Computed values

BiSbTe₃ (No. 160) / DFT-r2SCAN / calculated smallest direct gap 0.241 eV
Al₂GaBN₄ (No. 25), P = 2 GPa / HSE06@PBE / calculated smallest direct gap 3.652 eV
Ti₂PbSrO₆ (No. 123), -0.75% (001) biaxial strain / revTPSS / calculated smallest direct gap 2.132 eV
Ta₂YLaO₈ (No. 5) / HSE06@PBE / calculated smallest direct gap 5.998 eV